Calculated properties

Q: What does r2SCAN meta-GGA give for Cu$_2$MnFeS$_4$ [I$\bar{4}$2m] (remark: the magnetic order is undecided)?
A: The maximum local moment m$_{max}$ is 3.93 μB, the J$_s$ is 0.05 T, the absolute spin polarisation at the Fermi level is 3 % and the energy gain of the FM state over the most stable alternative spin configuration is -206.7 meV per magnetic atom.